Computed values

r²SCAN+rVV10 run on bare CoSi2(111), ending in a Si-Co-Si trilayer, I atom (in HfI3; bonded to Hf, and to Si of the surface; one of 2 alike) of reacted HfI4 (split into HfI3 (on Co and Si) and I (on Co and Si)), coverage 0.91 per nm² (remark: other products may be lower) finished: bond length I-Hf = 2.88 Å, bond length I-Si (to the surface) = 2.75 Å, height above the adsorbate-free surface's top heavy atom = 2.7 Å
LAK on r²SCAN geometries run on amorphous indium gallium oxide with an atomic In:Ga ratio of 1:1, O atom (bonded to 3 In at 2.07 to 2.19 Å), pristine structure from quench run 5 (remark: such values missed their lab check; a learned potential made the glass) finished: quadrupole coupling C_Q of ¹⁷O = 5.25 MHz
r²SCAN run on amorphous indium zinc oxide with an atomic In:Zn ratio of 5:1, O atom (bonded to 4 In; 2.70 Å from the defect) at an O vacancy (charge 0; the missing O was bonded to 4 In; nearest metals In at 1.9 Å, In at 1.9 Å, In at 2.3 Å, In at 2.4 Å and In at 3.8 Å) (remark: such values missed their lab check; a learned potential made the glass; it may ionize in a larger cell) finished: quadrupole coupling C_Q of ¹⁷O = 2.87 MHz, field-gradient asymmetry η = 0.57
r²SCAN with a full core hole run on amorphous oxide with a metal composition of In:Ga:Zn = 2:3:1, O atom (neighbours Ga at 1.92 Å (which has 4 O), Ga at 1.99 Å (5 O), In at 2.29 Å (5 O), In at 2.49 Å (5 O); 2.53 Å from the defect) at an O vacancy (charge +2; the missing O was bonded to 2 In and 2 Ga; nearest metals Ga at 2.1 Å, In at 2.3 Å, Ga at 2.4 Å, In at 2.7 Å and Ga at 3.3 Å), 1 eV line broadening, absolute energy scale set by the measured peak of ZnO (remark: such values missed their lab check; a learned potential made the glass) finished: onset of the O K-edge absorption (where the cross-section reaches 0.25 Mb) = 532.32 eV, centroid of the O K-edge absorption (over 528 to 548 eV) = 538.27 eV, peak energy of the O K-edge absorption (1st of 2 peaks) = 533.9 eV, peak energy of the O K-edge absorption (2nd of 2 peaks) = 539.9 eV
optB88-vdW//rev-vdW-DF2 run on RuCl₂(CO)₂* fragmentation step giving RuCl₂(CO)* + CO* on a RuAl(110) slab with an Al/Ru mixed termination (remark: this method puts whole depositions too far uphill) finished: reaction energy (each species adsorbed separately) = -0.10 eV
LAK ΔSCF on r²SCAN geometries run on amorphous indium zinc oxide with an atomic In:Zn ratio of 1:5, Zn atom (neighbours O at 1.97, 2.01 and 2.03 Å; H at 1.67 Å; nearest metal Zn at 2.67 Å; 1.67 Å from the defect) at an O vacancy holding one H (charge +1; as H on metal; the missing O was bonded to 4 Zn; nearest metals Zn at 1.9 Å, Zn at 2.0 Å, Zn at 2.2 Å, Zn at 2.3 Å and Zn at 2.7 Å) (remark: not checked against measurements; a learned potential made the glass; without the cell's charged background, about 0.2 eV higher per unit of positive charge) finished: core-level Zn 2p binding-energy shift (relative to its element's mean in the defect-free film) = 0.36 eV
r²SCAN on r²SCAN+rVV10 geometries run on pristine Pt(111), surface Pt atom (bonded to 9 Pt, and to W of the adsorbate; 0.1 Å above the adsorbate-free surface's top heavy atom; Pt-Pt 2.74 to 2.86 Å, Pt-adsorbate W 2.89 Å) beside the adsorbed product of the step W(CO)5* → W(CO)4* + CO* (earlier: W(CO)6 dissociates at its bond to CO), areal coverage of 0.94 per square nanometer (remark: the program warned about the relaxation's electronic state; the product may have lower forms) finished: Bader charge of Pt (ground state) = -0.14 e, Bader charge of Pt (with the core hole, counting its charge) = -0.07 e
r²SCAN run on low quartz (SiO₂), Ga–K defect pair (Ga_{Si}–Kᵢ), minimum-energy configuration at every charge state (remark: depends on the cell's size; not checked against measurements) finished: pressure coefficient of the transition level's height above the valence band (+1/0) = 25 meV/GPa, pressure coefficient of the transition level's depth below the conduction band (+1/0) = 68 meV/GPa
PBEsol on HSE06 geometries run on monoclinic HfO2 (P21/c), Sr on Hf's site next to interstitial Li, charge 0, spin 1/2, about C1 symmetry, nucleus: Hf with 7 O at 2.02 to 2.70 Å and 1 Li at 2.57 Å, 2.7 Å from the atom with the most spin (remark: this charge is never the stable one; the isotropic part lacks core polarization) finished: isotropic ¹⁷⁷Hf hyperfine coupling a = -11.1 MHz, axial ¹⁷⁷Hf hyperfine coupling b (A∥ = a + 2b) = -0.20 MHz
r²SCAN on r²SCAN+rVV10 geometries run on bare Ta(110), C atom (in C2H6N; bonded to 3 H and N; one of 2 alike) of the adsorbed product of the step Ti(NMe2)4 → Ti(NMe2)3* + NMe2*, coverage 0.81 per nm² (remark: the product may have lower forms) finished: Bader charge of C (ground state) = 0.38 e, Bader charge of C (with the core hole, counting its charge) = -0.78 e, adsorbate's gain of Bader electrons with the core hole (which overstates the charge transfer) = 0.57, range of the initial-state C 1s shifts over the like atoms (highest less lowest) = 0.12 eV
r²SCAN run on substitutional sodium on an zirconium site in a-Ru₅₀Zr₅₀, site-averaged (remark: a learned potential made the glass) finished: Bader charge of Na = 0.74 e, Bader volume of Na = 7.7 Å³, magnetic moment of Na = 0 μB, distance from Na to its nearest atom = 2.73 Å
HSE06 (partly with r²SCAN force constants) + T-matrix and Boltzmann transport run on wurtzite AlN (P63mc), interstitial As, neutral, 1 unpaired electron, 1e20 defects/cm³, averaged over directions (remark: the same calculation in r2SCAN missed its lab check; leaves out scattering by the defect's spin or reorientation) finished: reduction of the lattice thermal conductivity at 300 K = 71 %, added thermal resistivity at 300 K = 7.0 m K/kW
RPBE on rescaled r²SCAN geometries run on additional Cl atom in a-Mo₂C, mean of the supercells, without zero-point correction (remark: not checked against measurements; a site's energy may be too low, if the glass itself settled; a most stable site has a host atom moved to another place, and a lower one may have been missed; the glass itself settled at a site, which makes this unsure; a learned potential made the glass) finished: solution energy at the most stable site (per atom, from Cl2 gas) = 1.36 eV
HSE06-D3(BJ)//r²SCAN+rVV10 run on surface-fluorinated rutile-type SnO₂(110) with an areal F density of 9.3 nm⁻², ligand transfer F* + Hhfac → hfac* + HF, which hands hfac to a top Sn atom (originally bonded to 5 O and 1 F), A = 1.29 nm² per surface cell (remark: not checked against measurements; its electronic state is in doubt; sensitive to the slab's thickness) finished: reaction energy (from the separated reactants to the separated products) = 0.49 eV, desorption energy of the gaseous product = 0.33 eV
PBEsol run on O/Ru(0001) at θ = 1/4 ML, hcp hollow sites, (2×2), band of the C-H stretch of CH3 bonded to N (the 3rd highest in wavenumber of 3 such; one mode per cell) at the reacting site after the step Ti(NMe2)4 → Ti(NMe2)3* + NMe2*, A_cell = 1.0 nm² (remark: the product may have lower forms) finished: mean length of the stretching bonds = 1.164 Å
optB88-vdW//rev-vdW-DF2 run on Si₃H₈* → SiH₃SiH₂* + SiH₃* step on Si-terminated tetragonal-phase WSi₂(112) at a pre-coverage of 14.5 Si nm⁻², lateral cell area: 1.24 nm² (remark: the same calculation in rev-vdW-DF2 missed its lab check on clean surfaces' barriers; the surface itself rearranges; the layer rearranges into a lower form than its reference; an adsorbed state may be short-lived; the search may have missed a lower arrangement of the layer) finished: activation barrier from the adsorbed reactant = 1.13 eV
PBEsol ΔSCF on r²SCAN+rVV10 geometries run on clean (010) surface of β-Ga₂O₃, surface O atom (bonded to H and 2 Ga; level with the adsorbate-free surface's top heavy atom) beside reacted HF (split into F (on Ga) and H (on O)), areal coverage of 0.73 per square nanometer (remark: its lab check passed, but had no case like this; the surface is metastable, as it has a lower form; other products may be lower) finished: core-level O 1s binding energy (from the vacuum level of the adsorbate-free surface, calibrated to one measured line) = 538.62 eV, core-level O 1s binding-energy shift (relative to the substrate's own line) = 2.19 eV
r²SCAN ΔSCF on r²SCAN+rVV10 geometries run on bare, unpassivated (-111) surface of the monoclinic polymorph of ZrO₂, Si atom (bonded to 3 H and N; one of 2 alike) of intact adsorbed trisilylamine, areal coverage of 0.75 per square nanometer (remark: its lab check passed, but had no case like this; at best metastable, as a reacted form is lower) finished: core-level Si 2p3/2 binding energy (from the vacuum level of the adsorbate-free surface, calibrated to one measured line) = 105.91 eV
rev-vdW-DF2 run on bare Rh(111), ordered monolayer of the amine C8H19N (R-NH2 → RNH2*, R = octyl), 4.02 molecules per nm², 1 per cell finished: number of gauche bonds in the tails = 0 per cell, mean number of bonds to the surface = 1 per molecule, bond length from the molecule's N to the surface's Rh = 2.15 Å
rev-vdW-DF2 run on a 4-atom Fe cluster on bare β-Si3N4(0001), unreacted with the surface (remark: the same calculation in r2SCAN+rVV10 missed its lab check; an atom lies within the surface; the surface is metastable, as it has a lower form) finished: energy of the heaped or upright form less the flat-lying form = -0.21 eV
r²SCAN run on O_i defect in amorphous In-Zn oxide, cation ratio In:Zn = 2:1, site where it relaxes to a peroxide ion in the 0 charge state, with one O coordinated to In at 2.11 and 2.23 Å and the other to Zn at 1.97 Å and In at 2.20 Å (remark: a learned potential made the glass; not checked against measurements, and a related check on crystals missed; the RPA puts such levels lower in energy; one site in one model; includes a lasting rearrangement of the glass) finished: transition level below conduction band (0/-2) = 0.64 eV
harmonic transition-state theory on RPBE//rev-vdW-DF2 run on dissociation of adsorbed Si₃H₈ into adsorbed SiH₃SiHSiH₃ and H on the F-covered, Si-terminated TaSi₂(10-12) surface (15.7 F nm⁻²), lateral cell area: 1.53 nm² (remark: the surface itself rearranges; the layer rearranges into a lower form than its reference; an adsorbed state may be short-lived; it may split as it lands; the layer has a lower arrangement that the search missed; counts from the reactant's rearranged layer; the top may be too high, as its layer is in a higher form than the reactant's; the search may have missed a lower arrangement of the layer; may include a further rebuilding of the surface; the reactant is unbound in this method, so this means little) finished: log10 of the forward rate constant in s⁻¹ (200 °C) = -11.0, log10 of the forward rate constant in s⁻¹ (300 °C) = -7.0, log10 of the forward rate constant in s⁻¹ (400 °C) = -4.2
RPBE run on Ar solute at the Σ3 (111)[1-10] STGB in fcc Cu, areal solute density 1/0.66 nm⁻² (remark: only its sign in r2SCAN was checked against measurements) finished: Rice-Wang change in the work of separation per solute atom (negative if embrittling) (solute at its most stable site on either fracture surface) = -5.82 eV
r²SCAN run on VN (P-6m2), Si on V's site finished: Bader charge of Si = 2.50 e, magnetic moment of Si = 0 μB, relaxation volume = -0.8 Å³, shortest Si-N distance = 2.03 Å